{"compound": "InGaZnO4 (amorphous)", "system": "Ga atom (bonded to 4 O; 2.93 Å from the defect) at interstitial H (charge +1; as a hydroxyl; nearest metals Zn at 2.4 Å, Zn at 2.5 Å, Zn at 2.5 Å, In at 2.7 Å and Ga at 2.9 Å)", "method": "r²SCAN", "remark": "not checked against measurements; a learned potential made the glass; without the cell's charged background, about 0.2 eV higher per unit of positive charge; with the core hole its sign may differ", "initial-state Ga 1s binding-energy shift (relative to its element's mean in the defect-free film) [eV]": -0.07, "initial-state Ga 1s binding-energy shift (relative to the same atom without the defect) [eV]": 0.13}